DFT results

At the r²SCAN level, rhombohedral MgIn2N2 (R-3m) shows a specific heat at constant volume at 298 K of 0.368 kJ/(kg K).
At the r²SCAN level, monoclinic BaCrTeO6 (C2) shows a specific heat at constant volume at 298 K of 0.403 kJ/(kg K).
According to r2SCAN+rVV10, monoclinic Sr2SiSe2S2 (P21/m) has a specific heat at constant volume at 298 K of 0.373 kJ/(kg K).
According to r2SCAN+U, triclinic CuMn2(PO4)3 (P-1) has a specific heat at constant volume at 298 K of 0.639 kJ/(kg K).